r2SCAN+rVV10 run on free-standing HfO2 slab (parent phase: antipolar orthorhombic Pbca, orientation: (001), cation layers: 2), indices defined for lattice constants 10.0, 5.2, 5.0 Å, nothing adsorbed (remark: not checked against measurements; the film left that phase as it relaxed, and what it became depends on the search) finished: effective coordination number in cation layer 1 (counted from the surface, mean of both faces) = 4.7